Simulation summary

With LDA, we obtain for yttrium hexaboride (Pm-3m, no. 221) ((110) biaxial strain, ε = +2%) an atomic volume of 10 Å^3/atom.
With MACE-MPA-0 (machine-learned potential), we obtain for Tl2MnSnTe4 (I-42m, no. 121) ((001) biaxial strain, ε = +2%) a strain energy of 2.988 meV/atom and a mean in-plane normal stress in the tension-positive convention of 0.683 GPa.
With r2SCAN+D3(BJ), we obtain for Na2ZnBr4 (Cmmm, no. 65) (remark: doubtful: it includes the strain energy of another functional's geometry) an E_form of -1.6 eV atom⁻¹.
With EAM (force field), we obtain for Fe3Pt8 (C2/m, no. 12) an isotropic shear modulus μ (Hill approximation) of 72.75 GPa, a polycrystalline Young's modulus (Hill) of 200.4 GPa, a polycrystalline Poisson's ratio ν (Hill average) of 0.377, a polycrystalline longitudinal sound velocity of 4.416 km s⁻¹, a polycrystalline shear wave velocity of 1.961 km s⁻¹ and a Debye temperature from elastic wave velocities of 274.7 K.